Computed values

Formula & Symmetry & Case & Method & Remark & Result \\
\hline
WC & P-6m2, no. 187 & Fe dissolved, chemical-potential range limited by precipitation of the pure elements or by vacancies forming spontaneously, without other compounds as competing phases & PBEsol on r2SCAN geometries & the same calculation in r2SCAN missed its lab check; this route is in doubt & Q (V_C mechanism, equilibrium, W-rich, from the most stable site) 7.75 eV; activation energy for C-vacancy-mediated diffusion at equilibrium under C-rich conditions, referenced to the most stable site 9.22 eV \\
TaC & Fm-3m, no. 225 & In dissolved, chemical-potential range limited by precipitation of the pure elements or by vacancies forming spontaneously, without other compounds as competing phases & optB86b-vdW on r2SCAN geometries & the same calculation in r2SCAN missed its lab check & Q (V_C mechanism, equilibrium, Ta-rich, from the most stable site) 6.11 eV; activation energy for C-vacancy-mediated diffusion at equilibrium under C-rich conditions, referenced to the most stable site 7.90 eV \\
ZrC & Fm-3m, no. 225 & Bi dissolved, chemical-potential range limited by precipitation of the pure elements or by vacancies forming spontaneously, without other compounds as competing phases & PBEsol on r2SCAN geometries & the same calculation in r2SCAN missed its lab check & Q (V_C mechanism, equilibrium, Zr-rich, from the most stable site) 3.34 eV; activation energy for C-vacancy-mediated diffusion at equilibrium under C-rich conditions, referenced to the most stable site 4.99 eV \\